First-principles data

Formula; Symmetry; Functional; Remark; Result
rhombohedral La2CuAl6Si4; R-3m; r2SCAN meta-GGA; -; "unscreened Drude plasma energy 3.63 eV; smallest principal value of unscreened ħω_p 1.76 eV; ħω of the lowest plasmon 14.63 eV; solar-weighted absorptance of an optically thick sample 50 %; luminous transmittance of a 10 nm thick film 23 %; spectral extent of optical hyperbolicity 0.00 eV"
monoclinic Ba3In2P4; C2/c; r2SCAN+rVV10; -; energy separation ΔE to the next valence band 0.20 eV
orthorhombic YPd4Au3; Pmma; r2SCAN meta-GGA; -; "mean Y Bader volume 13.3 Å3; mean Pd Bader volume 16.8 Å3; mean Au Bader volume 18.8 Å3"
CaAuSn; Pnma; r2SCAN meta-GGA; -; "position of the reflectivity dip 620 nm; reflectivity at the dip wavelength 47 %"
skutterudite Co2Ge3Se3; -; r2SCAN meta-GGA; -; "mean Co Bader volume 11.9 Å3; mean Ge Bader volume 17.1 Å3; mean Se Bader volume 22.4 Å3"
BiGeTe3; P-31m; r2SCAN+rVV10; -; "occupation n_5s per Te atom 1.8; occupied Te 5s band centre relative to the VBM -11.04 eV; occupation n_5p per Te atom 4.2; occupied Te 5p band centre relative to the VBM -2.53 eV"
trigonal CsCuZnF6; P312; r2SCAN shifted to the HSE06 gap; -; "no(589 nm) 1.57; refractive index nc at 589 nm 1.53"
tetragonal Pt7InP2; I4/mmm; r2SCAN meta-GGA; metallic, and in good metals electrons carry most of the heat; "Pugh's ratio B/G 4.01; longitudinal acoustic velocity 4.24 km/s; transverse sound velocity 1.83 km/s; mean acoustic wave velocity 2.07 km/s; ΘD 246 K; minimum lattice contribution to the thermal conductivity 0.70 W/(m K)"